First-principles data

Crystal  Space group  System  Method  Remark  Result
a-InGaZnO4 at a low density of 5.53 g/cm³  -  Zn atom (neighbours O at 1.93, 1.96, 1.99 and 2.11 Å; H at 1.72 Å; nearest metal Ga at 2.67 Å; 1.72 Å from the defect) at interstitial H (charge 0; as H on metal; nearest metals Zn at 1.7 Å, Zn at 1.7 Å, Ga at 3.0 Å, Zn at 3.3 Å and In at 3.4 Å)  LAK on r2SCAN geometries  a learned potential made the glass; the structure isn't a minimum in HSE06; the isotropic part lacks core polarization; this form is never the stable one in HSE06  isotropic ⁶⁷Zn hyperfine coupling constant -42.8 MHz; principal ⁶⁷Zn HFCC (smallest in magnitude) -32.6 MHz; intermediate-magnitude principal value of the ⁶⁷Zn hyperfine tensor -34.2 MHz; largest-magnitude principal value of the ⁶⁷Zn hyperfine tensor -61.6 MHz
ZrIn2  I4_1/amd  after r2SCAN structural relaxation  r2SCAN + SOC + Boltzmann transport with a constant mean free path  the same calculation in r2SCAN missed its lab check; a component's sign depends on the scattering that is assumed  low-field ordinary Hall constant at 295 K for a field applied along the a direction (positive if hole-like) 2.96 ×10⁻¹⁰ m³/C; ordinary part of the weak-field Hall coefficient at 295 K for H//c (R_H < 0 if electron-like) 2.18 ×10⁻¹⁰ m³/C; orientationally averaged weak-field ordinary Hall coefficient at 295 K 2.70 ×10⁻¹⁰ m³/C
aqueous cleavage of the Si-O bond of Si(OH)2-O in the ring Si(OH)2O(SiH2O)4 (a cluster model of SiO2) by HF with H3O⁺  -  associative route in 1 M pre-associated etchant with 3 extra explicit solvent waters  PBE0-D3(BJ)/SMD//B3LYP-D4  this method missed its lab check; the change with temperature is unreliable  lg(k/s⁻¹) per bond from Eyring theory at 80 °C and c(preassociated etchant) = 1 mol/L 1.3
diamond cubic elemental silicon  Fd-3m  complex of Sn at a substitutional site and a Si self-interstitial, μ_tot(q = +2) = 0 μB, μ_tot(q = +1) = 1 μB  HISS  one charge is never the lowest (negative U); such values missed their lab check  vertical optical emission energy, conduction band to defect, charge +2 before capture 0.33 eV; vertical photoionisation energy for electron release from charge state +1 0.88 eV; vertical emission energy for radiative hole capture at charge state +1 0.54 eV; E_abs for hole photoemission to the valence band from q = +2 (vertical) 1.09 eV
the reaction CCN* → CN* + C* on Si-terminated TaSi2(10-12)  -  -  RPBE//rev-vdW-DF2  not checked against measurements; the surface itself rearranges  ΔE_rxn (species adsorbed separately) 0.75 eV
monoclinic HfO2(010) between Mo(110) electrodes  -  O atom (bonded to 3 Hf at 2.06 to 2.10 Å; 3.5 Å into the monoclinic HfO2(010) from the electrode's outer plane) in a stack  r2SCAN ΔSCF  atoms' shifts narrowly missed their lab check; one small model of the interface; the shift's zero is unsure by a few tenths of an eV  O 1s binding energy shift relative to the average in monoclinic HfO2(010) at 3 to 5.5 Å from the metal -0.13 eV
reaction SiCl3F(a) → SiCl3(a) + F(a) on RhSi(011) in the MnP structure with Si termination (axes b < a < c)  -  -  harmonic transition-state theory on r2SCAN+rVV10//rev-vdW-DF2  the same calculation in rev-vdW-DF2 missed its lab check on barriers; further bonds break past the saddle  log₁₀ of the forward rate constant k_f (s⁻¹) at 200 °C 2.3; log₁₀ of the forward rate constant k_f (s⁻¹) at 300 °C 4.0; log₁₀ of the forward rate constant k_f (s⁻¹) at 400 °C 5.2; log10 k_b (s⁻¹ per site, unit coverages) at 300 °C -6.0; log10 of the reaction probability per gas-surface collision at 300 °C -8.1
dried non-crystalline SiO2 with strained, surface-exposed Si and free OH at an areal density of 1.4 nm⁻²  -  C atom (bonded to 3 H and Si; one of 3 alike) of intact adsorbed SiHMe3, surface coverage 0.69 nm⁻²  r2SCAN ΔSCF on r2SCAN+rVV10 geometries  not checked against measurements; one small patch, and a learned potential made the glass; the surface is metastable, as it has a lower form; at best metastable, as a reacted form is lower  core-level C 1s binding-energy shift (relative to C bonded to 3 H and Si in gaseous SiHMe3) 0.56 eV; initial-state part of the C 1s shift (relative to C bonded to 3 H and Si in gaseous SiHMe3) 1.36 eV; final-state (screening) part of the C 1s shift (relative to C bonded to 3 H and Si in gaseous SiHMe3) -0.80 eV
Ta substituting for W adjacent to V_S in free-standing monolayer 2H-WS2  -  -  r2SCAN+rVV10  a lower bound, as the guest's own compounds aren't counted; not checked against measurements  E_form of the neutral defect, W-rich, Ta reference: bcc bulk 1.19 eV; E_form of the neutral defect, S-rich, Ta reference: bcc bulk -0.08 eV
gaseous SiH3(iPr-amd)⁺  -  doublet, rearranged, cation of: (N,N'-diisopropylacetamidinato)silane  ωB97X-D3(BJ)  -  Hirshfeld partial charge on silicon 0.34 e; net Hirshfeld spin population at the Si site 0.76
orthorhombic Pca2₁ HfO2  -  (111) orientation, +2% biaxial strain, uniform P reversal, SA pathway (O across the cation planes) via Pbcm  HSE06 on r2SCAN+rVV10 geometries  -  calculated electronic band gap (at the transition state) 5.77 eV
bare Ru(0001)  -  reaction [C5H14NSi]* + HfCp2Cl2 → Cl* + [C5H14NSi]Hf(C5H5)2Cl* (HfCp2Cl2 = dichlorobis(cyclopentadienyl)hafnium) at a full inhibitor layer of (dimethylamino)trimethylsilane (bound by SiMe3(NMe2) → SiC5H14N* + ½ H2; 1.9 per nm²), 1.57 nm² cell, gas at 10 Pa  transition-state theory on r2SCAN+rVV10  not checked against measurements; an unconfirmed saddle; with estimated vibrations  log10 of the prefactor of the reaction from the adsorbed state in s⁻¹ at 250 °C 11.6; log10 of the rate constant from the adsorbed state in s⁻¹ at 250 °C -1.3
the reaction CH3C(CH2)N* → CH3C(CH)N* + H* on Mo(110)  -  -  harmonic transition-state theory on optB88-vdW//rev-vdW-DF2  the same calculation in rev-vdW-DF2 missed its lab check on barriers  log₁₀ of the forward rate constant k_f (s⁻¹) at 200 °C 9.1; log₁₀ of the forward rate constant k_f (s⁻¹) at 300 °C 9.8; log₁₀ of the forward rate constant k_f (s⁻¹) at 400 °C 10.4; log10 k_b (s⁻¹ per site, unit coverages) at 300 °C 5.2
OH on the bare RuAl(110) surface  -  intact molecule, surface coverage 1.00 nm^-2  vdW-DF2  -  shortest adsorbate–surface O–Al distance 1.84 Å
gas-phase dissociative electron attachment e⁻ + AlH(SMe) → AlH⁻ + SMe  -  -  ωB97M-V//ωB97X-D3(BJ)  not checked against measurements  thermochemical onset at 0 K 2.18 eV
adsorbate-free Si0.25Ge0.75(001)-(2×1)  -  reaction SiH3CH3(g) → SiH2CH3* + H* (dissociative adsorption) at the two atoms of one dimer (bare Si and bare Si), lateral cell area of 2.51 nm²  r2SCAN+rVV10  this method missed its lab check on barriers; one random arrangement of the alloy  activation barrier relative to the adsorbed state 0.29 eV; energy of the transition state above the separated reactants -0.26 eV; reverse barrier 2.02 eV; E_a,overall (largest energy increase from any state to a later one) 0.29 eV